HSE06 hybrid DFT predicts that a sulfur-for-silicon substitution in zinc-blende Si₀.₅Ge₀.₅ in F-43m, #216 (an ordered alloy, charge +1, spin 1/2, about Td symmetry, nucleus: Ge with 4 Si at 2.40 to 2.41 Å, 3.83 Å from the atom with the most spin, mean of 12 alike) (remark: the isotropic part lacks core polarization) has a ⁷³Ge hyperfine principal value A_1 (ordered by increasing magnitude) of -7.06 MHz, a ⁷³Ge hyperfine principal value A_2 (ordered by magnitude) of -7.35 MHz and a germanium-73 hyperfine interaction along the principal axis of strongest coupling of -8.19 MHz.

HSE06 hybrid DFT gives interstitial carbon in alpha-Ge (at the measured lattice, charge +1, spin 1/2, about C2v symmetry, nucleus: Ge with 1 C at 1.86 Å and 2 Ge at 2.39 Å, 1.86 Å from the atom with the most spin) (remark: the isotropic part lacks core polarization) a ⁷³Ge hyperfine principal value A_1 (ordered by increasing magnitude) of 14.9 MHz, a ⁷³Ge hyperfine principal value A_2 (ordered by magnitude) of 15.0 MHz and a germanium-73 hyperfine interaction along the principal axis of strongest coupling of 16.1 MHz.